Calculated properties

compound  symmetry  system  theory  remark  result  experiment
In<sub>5</sub>GaN<sub>3</sub>As<sub>3</sub>  P3m1  -  SCAN  doubtful: it includes the strain energy of another functional's geometry  formation energy 0.23 eV/atom  -
Cu<sub>4</sub>Zn<sub>3</sub>  Immm  pressurized to 2.5 GPa  r²SCAN  -  longest distance from Zn to its first shell of neighbours 2.671 Å; change in volume -1.735 %  -
rhenium hexafluoride  R-3  -  rev-vdW-DF2  -  density of states within about 0.2 eV of the Fermi level 0.975 states/eV per atom; spin polarisation near the Fermi level 99.53 %; largest spin moment on one atom 0.775 μB  -
lead(II,IV) oxide  Pbam  ε<sub>biax</sub> = +0.5% in the (001) plane  r2SCAN+rVV10  -  mean electron effective mass 0.53 m_e  -
1T-vanadium disulfide  P-3m1  ε<sub>biax</sub> = -0.5% in the (10-10) plane  r2SCAN+D3(BJ)  -  lattice constant c 5.750 Å; density 3.818 g/cm³; mean distance to the nearest neighbour 2.332 Å; shortest distance from V to its first shell of neighbours 2.332 Å; longest distance from V to its first shell of neighbours 2.336 Å; strain normal to the (10-10) plane 0.110 %  unstrained VS2 (octahedral coordination, P-3m1): a = 3.221, c = 5.755 Å
C<sub>8</sub>H<sub>4</sub>F<sub>2</sub>O<sub>2</sub>  C2/c  -  r2SCAN+D3(BJ)  -  formation energy -0.36 eV/atom  -
V<sub>3</sub>IrNi<sub>3</sub>Si<sub>5</sub>  R3m  -  MACE-MPA-0 (machine-learned potential)  -  formation energy -0.27 eV/atom  -
Ir<sub>3</sub>Si  I4/mcm  -  r²SCAN  -  density of states within about 0.2 eV of the Fermi level 0.533 states/eV per atom  -